Computed values

We ran r2SCAN meta-GGA on the (010) surface of CuPS (Pnma) (3.5 Å film) and found that its surface energy γ is 0.42 J m-2. When Pd1 V5(100) (C2/m) (13.3 Å film) is calculated with MEAM (force field), the surface energy γ is 2.71 J m-2. When the (010) surface of Pt2GeBi (Pbcm) (10.9 Å film) is calculated with rev-vdW-DF2 (remark: doubtful: it includes the strain energy of another functional's geometry), the surface energy γ is 0.90 J m-2. We ran r2SCAN meta-GGA on C1 Hf1 S1 Zr1(11-20) (R3m) (5.0 Å film) and found that its surface energy γ is 2.37 J m-2. When strontium tellurate(010) (P2/c) (6.0 Å film) is calculated with PET-OMat-S+D3(BJ) (machine-learned potential), the surface energy γ is 0.59 J m-2. We ran HSE06 hybrid DFT on Ag2 Au1 Sr1(11-20) (R3m) (4.7 Å film) (remark: doubtful: it includes the strain energy of another functional's geometry) and found that its surface energy γ is 0.66 J m-2. When Co2 Ru5(11-20) (R-3m) (5.3 Å film) is calculated with GGA-PBEsol, the surface energy γ is 3.02 J m-2. We ran r2SCAN meta-GGA on Co2 Fe1 Pt1(100) (I-4m2) (5.4 Å film) and found that its surface energy γ is 2.30 J m-2. We ran r2SCAN meta-GGA on Pt4 Rh1 V5(110) (P4/mmm) (7.6 Å film) and found that its surface energy γ is 2.87 J m-2. We ran MS0 on Sr4 Te5 Y1(110) (I4/m) (21.7 Å film) (remark: doubtful: it includes the strain energy of another functional's geometry) and found that its surface energy γ is 0.49 J m-2. We ran WC on Br1 H1 O1 Sr1(11-20) (P63mc) (4.1 Å film) and found that its surface energy γ is 0.49 J m-2. When the (010) surface of AuAgBiSe3 (P21/m) (6.1 Å film) is calculated with vdW-DF (remark: doubtful: it includes the strain energy of another functional's geometry), the surface energy γ is 0.27 J m-2. When Ag1 Pt2 Sc4 Zn1(11-20) (R-3m) (11.6 Å film) is calculated with optPBE-vdW (remark: doubtful: it includes the strain energy of another functional's geometry), the surface energy γ is 1.25 J m-2. When Co5 Fe1 Zn2(100) (I4/mmm) (9.8 Å film) is calculated with PET-OMat-S (machine-learned potential), the surface energy γ is 1.95 J m-2. We ran HSE06 hybrid DFT on the (10-10) surface of YbAuIn (P-62m) (13.5 Å film) (remark: doubtful: it includes the strain energy of another functional's geometry) and found that its surface energy γ is 0.89 J m-2. We ran MS-PBEl on the (100) surface of BaCa2Au2 (I4/mmm) (9.6 Å film) (remark: doubtful: it includes the strain energy of another functional's geometry) and found that its surface energy γ is 0.44 J m-2. When Be1 S2 Zn1(010) (Pmn21) (14.5 Å film) is calculated with SCAN (remark: doubtful: it includes the strain energy of another functional's geometry), the surface energy γ is 0.64 J m-2. When thorium(IV) sulfide(111) (Fm-3m) (11.4 Å film) is calculated with GGA-PBEsol, the surface energy γ is 0.55 J m-2. We ran MACE-MPA-0 (machine-learned potential) on Al2 Cu4 Sc1 Ti1(110) (I41/amd) (8.6 Å film) and found that its surface energy γ is 1.56 J m-2. We ran HSE06 hybrid DFT on the (11-20) surface of YCu3P2 (P-3m1) (7.9 Å film) (remark: doubtful: it includes the strain energy of another functional's geometry) and found that its surface energy γ is 0.99 J m-2. When In2 Se1 Sn1(110) (I-42d) (4.5 Å film) is calculated with PET-OMat-S+D3(BJ) (machine-learned potential), the surface energy γ is 0.39 J m-2. When the (110) surface of Rb2HgO2 (I4/mmm) (8.7 Å film) is calculated with DFT-LDA (remark: doubtful: it includes the strain energy of another functional's geometry), the surface energy γ is 0.26 J m-2. We ran r²SCAN+rVV10 on Ag2 Au1 In1(11-20) (P-3m1) (9.1 Å film) and found that its surface energy γ is 0.88 J m-2. We ran GGA-PBEsol on the (010) surface of Ga4AlAsSb4 (Cm) (8.5 Å film) and found that its surface energy γ is 0.56 J m-2. When C1 N3 Nb2 Ti2(110) (P4/mmm) (4.3 Å film) is calculated with GGA-PBEsol, the surface energy γ is 1.55 J m-2. When Co3 Hf2 Sc2(0001) (R-3m) (14.0 Å film) is calculated with WC (remark: doubtful: it includes the strain energy of another functional's geometry), the surface energy γ is 1.75 J m-2. We ran SevenNet-0 (machine-learned potential) on Se1 Si1 Y2(11-20) (R-3m) (6.1 Å film) and found that its surface energy γ is 1.15 J m-2. When Cu1 Ni1 Zr2(100) (P21/m) (9.9 Å film) is calculated with r2SCAN meta-GGA, the surface energy γ is 2.05 J m-2. When Au1 Sb1 Sn4(110) (C2/c) (11.4 Å film) is calculated with r2SCAN meta-GGA (remark: doubtful: it includes the strain energy of another functional's geometry), the surface energy γ is 0.31 J m-2. We ran r2SCAN meta-GGA on Cl6 Cs2 Mn1 Tl1(110) (Fm-3m) (7.5 Å film) and found that its surface energy γ is 0.19 J m-2. When the (11-20) surface of PtFeO2 (R-3m) (6.9 Å film) is calculated with HSE06 hybrid DFT (remark: doubtful: it includes the strain energy of another functional's geometry), the surface energy γ is 1.19 J m-2. When the (10-10) surface of Fe6Co5Ni (P-3m1) (3.4 Å film) is calculated with GGA-PBEsol, the surface energy γ is 2.81 J m-2.